1. AsIn4PSb2 (space group P-42m): r2SCAN (remark: doubtful: it includes the strain energy of another functional's geometry) In4Sb3As–In4AsP3 mixing energy (P-43m endmembers as reference) 27.55 meV atom⁻¹